First-principles data

LDA gives PbZnNCl (space group No. 156) (+1.5% biaxial strain in the (0001) plane) a harmonic average of the effective mass of holes over crystal directions of 1.183 m₀.

vdW-DF2 predicts that ordered W0.5Mo0.5Co3 (space group No. 187) (-1% uniaxial strain along [11-20]) has a N(E) within ~0.2 eV of EF of 0.718 states/eV per atom, a DOS spin polarization near EF of -12.25 % and a maximum spin magnetic moment on a single atom of 0.377 Bohr magnetons.